First-principles data

formula  space group  system  theory  remark  result
gold diantimonide (AuSb2)  Pa-3  r²SCAN geometry  LAK  -  areal ballistic conductance for transport normal to the (001) plane 0.478 ×10¹⁵ S/m²; areal ballistic conductance for transport normal to the (110) plane 0.435 ×10¹⁵ S/m²; areal ballistic conductance for transport normal to the (111) plane 0.441 ×10¹⁵ S/m²
intermetallic LaPt5  P6/mmm  r²SCAN geometry  HSE  -  areal ballistic conductance for transport normal to the (0001) plane 0.860 ×10¹⁵ S/m²; areal ballistic conductance for transport normal to the (10-10) plane 0.539 ×10¹⁵ S/m²; areal ballistic conductance for transport normal to the (11-20) plane 0.543 ×10¹⁵ S/m²; areal ballistic conductance for transport normal to the (10-11) plane 0.778 ×10¹⁵ S/m²
Pt2Mo-type VNi2  Immm  -  r²SCAN  not checked against measurements  areal ballistic conductance for transport normal to the (001) plane 0.597 ×10¹⁵ S/m²; areal ballistic conductance for transport normal to the (100) plane 1.49 ×10¹⁵ S/m²; areal ballistic conductance for transport normal to the (010) plane 1.15 ×10¹⁵ S/m²; areal ballistic conductance for transport normal to the (110) plane 1.37 ×10¹⁵ S/m²; areal ballistic conductance for transport normal to the (101) plane 1.42 ×10¹⁵ S/m²; areal ballistic conductance for transport normal to the (011) plane 1.06 ×10¹⁵ S/m²
intermetallic La2Zn5Sn  Cmcm  relaxed using the r2SCAN functional, a the shortest axis and b the longest  GGA-PBEsol  -  areal ballistic conductance for transport normal to the (001) plane 0.273 ×10¹⁵ S/m²; areal ballistic conductance for transport normal to the (100) plane 0.337 ×10¹⁵ S/m²; areal ballistic conductance for transport normal to the (010) plane 0.228 ×10¹⁵ S/m²; areal ballistic conductance for transport normal to the (110) plane 0.332 ×10¹⁵ S/m²; areal ballistic conductance for transport normal to the (101) plane 0.325 ×10¹⁵ S/m²; areal ballistic conductance for transport normal to the (011) plane 0.267 ×10¹⁵ S/m²
L12 Cu3Au  Pm-3m  -  HSE  not checked against measurements  areal ballistic conductance for transport normal to the (001) plane 0.751 ×10¹⁵ S/m²; areal ballistic conductance for transport normal to the (110) plane 0.810 ×10¹⁵ S/m²; areal ballistic conductance for transport normal to the (111) plane 0.819 ×10¹⁵ S/m²; ballistic conductance per area, mean over all planes 0.790 ×10¹⁵ S/m²
HfMoP (hafnium molybdenum phosphide)  P-62m  r²SCAN geometry  HSE  -  areal ballistic conductance for transport normal to the (0001) plane 0.395 ×10¹⁵ S/m²; areal ballistic conductance for transport normal to the (10-10) plane 0.211 ×10¹⁵ S/m²; areal ballistic conductance for transport normal to the (11-20) plane 0.212 ×10¹⁵ S/m²; areal ballistic conductance for transport normal to the (10-11) plane 0.357 ×10¹⁵ S/m²
LaI2  I4/mmm  r2SCAN structure  LAK  without dispersion, so weakly bound layers or chains may lie too far apart  areal ballistic conductance for transport normal to the (001) plane 0.0340 ×10¹⁵ S/m²; areal ballistic conductance for transport normal to the (100) plane 0.213 ×10¹⁵ S/m²; areal ballistic conductance for transport normal to the (110) plane 0.240 ×10¹⁵ S/m²; areal ballistic conductance for transport normal to the (101) plane 0.206 ×10¹⁵ S/m²; areal ballistic conductance for transport normal to the (111) plane 0.236 ×10¹⁵ S/m²
Rh3Se8 (rhodium selenide)  R-3  r²SCAN geometry  LAK  -  areal ballistic conductance for transport normal to the (0001) plane 0.0760 ×10¹⁵ S/m²; areal ballistic conductance for transport normal to the (10-10) plane 0.244 ×10¹⁵ S/m²; areal ballistic conductance for transport normal to the (11-20) plane 0.241 ×10¹⁵ S/m²; areal ballistic conductance for transport normal to the (10-11) plane 0.204 ×10¹⁵ S/m²
intermetallic Lu5Pb3  P6_3/mcm  r²SCAN geometry  LAK  -  areal ballistic conductance for transport normal to the (0001) plane 0.212 ×10¹⁵ S/m²; areal ballistic conductance for transport normal to the (10-10) plane 0.159 ×10¹⁵ S/m²; areal ballistic conductance for transport normal to the (11-20) plane 0.161 ×10¹⁵ S/m²; areal ballistic conductance for transport normal to the (10-11) plane 0.199 ×10¹⁵ S/m²
TaCoSi (tantalum cobalt silicide)  Pnma  relaxed using the r2SCAN functional, b the shortest axis and c the longest  GGA-PBEsol  -  areal ballistic conductance for transport normal to the (001) plane 0.128 ×10¹⁵ S/m²; areal ballistic conductance for transport normal to the (100) plane 0.110 ×10¹⁵ S/m²; areal ballistic conductance for transport normal to the (010) plane 0.158 ×10¹⁵ S/m²; areal ballistic conductance for transport normal to the (110) plane 0.149 ×10¹⁵ S/m²; areal ballistic conductance for transport normal to the (101) plane 0.118 ×10¹⁵ S/m²; areal ballistic conductance for transport normal to the (011) plane 0.153 ×10¹⁵ S/m²
intermetallic Li2PtGa  F-43m  r²SCAN geometry  r²SCAN  -  areal ballistic conductance for transport normal to the (001) plane 0.902 ×10¹⁵ S/m²; areal ballistic conductance for transport normal to the (110) plane 0.856 ×10¹⁵ S/m²; areal ballistic conductance for transport normal to the (111) plane 0.851 ×10¹⁵ S/m²
MnP-type rhodium monosilicide  -  -  r2SCAN + SOC  not checked against measurements  areal ballistic conductance for transport normal to the (111) plane 0.315 ×10¹⁵ S/m²; ballistic conductance per area, mean over all planes 0.255 ×10¹⁵ S/m²
KPb2  P63/mmc  r2SCAN structure  r²SCAN  -  areal ballistic conductance for transport normal to the (0001) plane 0.304 ×10¹⁵ S/m²; areal ballistic conductance for transport normal to the (10-10) plane 0.322 ×10¹⁵ S/m²; areal ballistic conductance for transport normal to the (11-20) plane 0.341 ×10¹⁵ S/m²; areal ballistic conductance for transport normal to the (10-11) plane 0.342 ×10¹⁵ S/m²
CaPd2P2 (calcium palladium phosphide)  I4/mmm  -  RPBE  not checked against measurements  areal ballistic conductance for transport normal to the (001) plane 0.657 ×10¹⁵ S/m²; areal ballistic conductance for transport normal to the (100) plane 0.474 ×10¹⁵ S/m²; areal ballistic conductance for transport normal to the (110) plane 0.486 ×10¹⁵ S/m²; areal ballistic conductance for transport normal to the (101) plane 0.521 ×10¹⁵ S/m²; areal ballistic conductance for transport normal to the (111) plane 0.501 ×10¹⁵ S/m²; ballistic conductance per area, mean over all planes 0.554 ×10¹⁵ S/m²
Pd5ZnP (palladium zinc phosphide)  P4/mmm  -  TASK  not checked against measurements  areal ballistic conductance for transport normal to the (001) plane 0.540 ×10¹⁵ S/m²; areal ballistic conductance for transport normal to the (100) plane 0.415 ×10¹⁵ S/m²; areal ballistic conductance for transport normal to the (110) plane 0.455 ×10¹⁵ S/m²; areal ballistic conductance for transport normal to the (101) plane 0.481 ×10¹⁵ S/m²; areal ballistic conductance for transport normal to the (111) plane 0.482 ×10¹⁵ S/m²; ballistic conductance per area, mean over all planes 0.488 ×10¹⁵ S/m²
tetragonal pentatungsten trisilicide  -  -  LAK  not checked against measurements  areal ballistic conductance for transport normal to the (001) plane 0.424 ×10¹⁵ S/m²; areal ballistic conductance for transport normal to the (100) plane 0.490 ×10¹⁵ S/m²; areal ballistic conductance for transport normal to the (110) plane 0.467 ×10¹⁵ S/m²; areal ballistic conductance for transport normal to the (101) plane 0.453 ×10¹⁵ S/m²; areal ballistic conductance for transport normal to the (111) plane 0.462 ×10¹⁵ S/m²; ballistic conductance per area, mean over all planes 0.474 ×10¹⁵ S/m²
intermetallic Lu3Pt4  R-3  r²SCAN geometry  GGA-PBEsol  -  areal ballistic conductance for transport normal to the (0001) plane 0.325 ×10¹⁵ S/m²; areal ballistic conductance for transport normal to the (10-10) plane 0.295 ×10¹⁵ S/m²; areal ballistic conductance for transport normal to the (11-20) plane 0.296 ×10¹⁵ S/m²; areal ballistic conductance for transport normal to the (10-11) plane 0.322 ×10¹⁵ S/m²
intermetallic Sr2Pd  Pnma  relaxed using the r2SCAN functional, b the shortest axis and c the longest  GGA-PBEsol  -  areal ballistic conductance for transport normal to the (111) plane 0.176 ×10¹⁵ S/m²
C15 TaV2  -  r²SCAN geometry  r2SCAN + SOC  -  areal ballistic conductance for transport normal to the (001) plane 0.694 ×10¹⁵ S/m²; areal ballistic conductance for transport normal to the (110) plane 0.699 ×10¹⁵ S/m²; areal ballistic conductance for transport normal to the (111) plane 0.696 ×10¹⁵ S/m²
La2Sn5  Cmmm  r2SCAN structure, axes a < c < b  HSE  -  areal ballistic conductance for transport normal to the (001) plane 0.303 ×10¹⁵ S/m²; areal ballistic conductance for transport normal to the (100) plane 0.332 ×10¹⁵ S/m²; areal ballistic conductance for transport normal to the (010) plane 0.196 ×10¹⁵ S/m²; areal ballistic conductance for transport normal to the (110) plane 0.330 ×10¹⁵ S/m²; areal ballistic conductance for transport normal to the (101) plane 0.305 ×10¹⁵ S/m²; areal ballistic conductance for transport normal to the (011) plane 0.302 ×10¹⁵ S/m²
δ-Ni3Sb  -  relaxed using the r2SCAN functional, a the shortest axis and b the longest  GGA-PBEsol  -  areal ballistic conductance for transport normal to the (111) plane 0.890 ×10¹⁵ S/m²
intermetallic CaRhSn2  Cmcm  relaxed using the r2SCAN functional, a the shortest axis and b the longest  HSE  -  areal ballistic conductance for transport normal to the (111) plane 0.424 ×10¹⁵ S/m²
LiCu2Ge (lithium copper germanide)  Fm-3m  r²SCAN geometry  r²SCAN  -  areal ballistic conductance for transport normal to the (001) plane 0.811 ×10¹⁵ S/m²; areal ballistic conductance for transport normal to the (110) plane 0.791 ×10¹⁵ S/m²; areal ballistic conductance for transport normal to the (111) plane 0.807 ×10¹⁵ S/m²
hR6-calcium disilicide  -  r²SCAN geometry  HSE  -  areal ballistic conductance for transport normal to the (0001) plane 0.0941 ×10¹⁵ S/m²; areal ballistic conductance for transport normal to the (10-10) plane 0.166 ×10¹⁵ S/m²; areal ballistic conductance for transport normal to the (11-20) plane 0.165 ×10¹⁵ S/m²; areal ballistic conductance for transport normal to the (10-11) plane 0.167 ×10¹⁵ S/m²